Calculated properties

InMe3 adsorbed on Si(111), with one CH3 on each top Si atom, undissociated, 0.87 molecules/nm² by RPBE-D3//r²SCAN+rVV10 (remark: not checked against measurements) -> energy of adsorption, negative when adsorption is favorable -0.42 eV
MoO(CH3)Cl3 adsorbate on Mo(321) by rev-vdW-DF2 (remark: some starts fell apart, so it may be short-lived) -> internal Mo-O bond length of the adsorbate 1.96 Å
gaseous ReCl2, name: rhenium dichloride by binary-encounter-Bethe (BEB) theory on Hartree-Fock orbitals with an ωB97M-V threshold (remark: not checked against measurements; Hartree-Fock's electronic state may differ from DFT's) -> total electron-impact ionization cross section at the peak 11.3 Å², electron energy at the peak of the ionisation cross section 70 eV
substitutional Pt at the Cu site 1.0 Å below the Al-terminated θ-CuAl2(001) surface by r²SCAN+rVV10 on rescaled rev-vdW-DF2 geometries (remark: the same calculation in rev-vdW-DF2 missed its lab check on pure metals) -> substitution energy of Pt for Cu relative to bulk Pt and bulk Cu -2.20 eV, energy of segregation from the corresponding site 3.5 Å deep to this site (negative if favorable) -0.30 eV